{"compound": "H_O (one H on an O site) in amorphous Ga-Sn-Zn oxide with Ga:Sn:Zn = 1:2:4", "method": "r2SCAN", "remark": "a learned potential made the glass; not checked against measurements", "σ_sites of the minimum single-hop barrier for H moving from a metal to a hydroxyl, q = +1 [eV]": 0.71, "standard deviation over sites of the lowest single-hop migration barrier for H moving between metal atoms, charge state +1 [eV]": 0.85}
{"compound": "O_i defect in amorphous In-Ga-Zn oxide, cation ratio In:Ga:Zn = 5:1:3", "method": "HSE06 (relaxed in HSE06)", "remark": "a learned potential made the glass; not checked against measurements; it may sooner change its charge at most sites; a lower hop is often missed", "standard deviation over sites of the lowest single-hop barrier (charge -2, the spare oxide ion moves on) [eV]": 0.20, "standard deviation over sites of the lowest single-hop barrier (charge 0, the O-O bond passes to another pair of O) [eV]": 0.27}
{"compound": "Cl_i in low-density a-InGaZnO4 (ρ = 4.75 g/cm³)", "method": "DD-PBE0", "remark": "a learned potential made the glass; not checked against measurements; a lower hop is often missed; one hop doesn't show how mobile it is", "σ over sites of the minimum single-hop migration barrier, Cl at q = -1 [eV]": 0.50}
{"compound": "Cl_O in amorphous In-Ga-Zn-O (In:Ga:Zn = 2:3:1)", "method": "HSE06", "remark": "a learned potential made the glass; not checked against measurements; a lower hop is often missed; one hop doesn't show how mobile it is; the sites that gave a value needn't be typical", "σ over sites of the minimum single-hop migration barrier, Cl at q = +1 [eV]": 0.37}
{"compound": "Cl_i defect in amorphous In-Ga-Zn oxide, cation ratio In:Ga:Zn = 3:2:1", "method": "r2SCAN", "remark": "a learned potential made the glass; not checked against measurements; a lower hop is often missed; one hop doesn't show how mobile it is", "σ over sites of the minimum single-hop migration barrier, Cl at q = -1 [eV]": 0.58}
{"compound": "H-occupied O vacancy in amorphous In-W oxide with In:W = 5:1", "method": "HSE06", "remark": "a learned potential made the glass; not checked against measurements; in r2SCAN it would probably ionise first at some sites", "σ_sites of the minimum single-hop barrier for H moving from a metal to a hydroxyl, q = +1 [eV]": 0.28, "standard deviation over sites of the lowest single-hop migration barrier for H moving between metal atoms, charge state +1 [eV]": 0.72}